gaseous CHFClBr, name: bromochlorofluoromethane; ωB97M-V//ωB97X-D3(BJ); contribution of bromine 4p atomic orbitals to the molecular orbital that loses an electron on vertical ionization 82 %; contribution of chlorine 3p atomic orbitals to the molecular orbital that loses an electron on vertical ionization 17 %; RMS radius of the orbital vacated by vertical ionization 1.7 Å
gaseous CH3Br, name: bromomethane; ωB97M-V//ωB97X-D3(BJ); contribution of bromine 4p atomic orbitals to the molecular orbital that loses an electron on vertical ionization 93 %; contribution of hydrogen 1s atomic orbitals to the molecular orbital that loses an electron on vertical ionization 5 %; RMS radius of the orbital vacated by vertical ionization 1.4 Å
gaseous Ru(allyl)Br(CO)2, name: (allyl)bromodicarbonylruthenium; ωB97M-V//ωB97X-D3(BJ); contribution of bromine 4p atomic orbitals to the molecular orbital that loses an electron on vertical ionization 57 %; contribution of ruthenium 4d atomic orbitals to the molecular orbital that loses an electron on vertical ionization 31 %; contribution of carbon 2p atomic orbitals to the molecular orbital that loses an electron on vertical ionization 8 %; RMS radius of the orbital vacated by vertical ionization 1.9 Å
gaseous PtBr(CO), name: bromo(carbonyl)platinum; ωB97M-V//ωB97X-D3(BJ); contribution of bromine 4p atomic orbitals to the molecular orbital that loses an electron on vertical ionization 83 %; contribution of platinum 5d atomic orbitals to the molecular orbital that loses an electron on vertical ionization 12 %; RMS radius of the orbital vacated by vertical ionization 1.8 Å
gaseous SbFBr2, name: dibromofluoroantimony; ωB97M-V//ωB97X-D3(BJ); contribution of bromine 4p atomic orbitals to the molecular orbital that loses an electron on vertical ionization 59 %; contribution of antimony 5p atomic orbitals to the molecular orbital that loses an electron on vertical ionization 19 %; contribution of antimony 5s atomic orbitals to the molecular orbital that loses an electron on vertical ionization 15 %; contribution of fluorine 2p atomic orbitals to the molecular orbital that loses an electron on vertical ionization 5 %; RMS radius of the orbital vacated by vertical ionization 2.2 Å
gaseous CrOBr2, name: dibromooxochromium; ωB97M-V//ωB97X-D3(BJ) (remark: spin-contaminated); contribution of bromine 4p atomic orbitals to the molecular orbital that loses an electron on vertical ionization 80 %; contribution of chromium 3d atomic orbitals to the molecular orbital that loses an electron on vertical ionization 19 %; RMS radius of the orbital vacated by vertical ionization 2.1 Å
gaseous SiHFBr2, name: dibromofluorosilane; ωB97M-V//ωB97X-D3(BJ); contribution of bromine 4p atomic orbitals to the molecular orbital that loses an electron on vertical ionization 99 %; RMS radius of the orbital vacated by vertical ionization 2.2 Å
gaseous IrO2Br, name: bromodioxoiridium; ωB97M-V//ωB97X-D3(BJ); contribution of bromine 4p atomic orbitals to the molecular orbital that loses an electron on vertical ionization 57 %; contribution of iridium 5d atomic orbitals to the molecular orbital that loses an electron on vertical ionization 31 %; contribution of oxygen 2p atomic orbitals to the molecular orbital that loses an electron on vertical ionization 12 %; RMS radius of the orbital vacated by vertical ionization 1.8 Å
gaseous CoOBr, name: bromooxocobalt; ωB97M-V//ωB97X-D3(BJ) (remark: spin-contaminated); contribution of bromine 4p atomic orbitals to the molecular orbital that loses an electron on vertical ionization 91 %; contribution of cobalt 3d atomic orbitals to the molecular orbital that loses an electron on vertical ionization 6 %; RMS radius of the orbital vacated by vertical ionization 1.4 Å
gaseous InBr3(NCMe), name: (acetonitrile)tribromoindium; ωB97M-V//ωB97X-D3(BJ); contribution of bromine 4p atomic orbitals to the molecular orbital that loses an electron on vertical ionization 99 %; RMS radius of the orbital vacated by vertical ionization 1.9 Å
gaseous AlMeBr2, name: dibromo(methyl)aluminium; ωB97M-V//ωB97X-D3(BJ); contribution of bromine 4p atomic orbitals to the molecular orbital that loses an electron on vertical ionization 98 %; RMS radius of the orbital vacated by vertical ionization 2.3 Å
gaseous GeH3Br, name: bromogermane; ωB97M-V//ωB97X-D3(BJ); contribution of bromine 4p atomic orbitals to the molecular orbital that loses an electron on vertical ionization 89 %; contribution of hydrogen 1s atomic orbitals to the molecular orbital that loses an electron on vertical ionization 10 %; RMS radius of the orbital vacated by vertical ionization 1.6 Å
gaseous TaBr5, name: tantalum pentabromide; ωB97M-V//ωB97X-D3(BJ); contribution of bromine 4p atomic orbitals to the molecular orbital that loses an electron on vertical ionization 99 %; RMS radius of the orbital vacated by vertical ionization 2.3 Å
gaseous AlBr3(thf), name: tribromo(tetrahydrofuran)aluminium; ωB97M-V//ωB97X-D3(BJ); contribution of bromine 4p atomic orbitals to the molecular orbital that loses an electron on vertical ionization 100 %; RMS radius of the orbital vacated by vertical ionization 2.5 Å
gaseous AsFBr2, name: dibromofluoroarsine; ωB97M-V//ωB97X-D3(BJ); contribution of bromine 4p atomic orbitals to the molecular orbital that loses an electron on vertical ionization 64 %; contribution of arsenic 4p atomic orbitals to the molecular orbital that loses an electron on vertical ionization 18 %; contribution of arsenic 4s atomic orbitals to the molecular orbital that loses an electron on vertical ionization 12 %; contribution of fluorine 2p atomic orbitals to the molecular orbital that loses an electron on vertical ionization 5 %; RMS radius of the orbital vacated by vertical ionization 2.1 Å
gaseous SiFClBr2, name: dibromochlorofluorosilane; ωB97M-V//ωB97X-D3(BJ); contribution of bromine 4p atomic orbitals to the molecular orbital that loses an electron on vertical ionization 94 %; contribution of chlorine 3p atomic orbitals to the molecular orbital that loses an electron on vertical ionization 5 %; RMS radius of the orbital vacated by vertical ionization 2.2 Å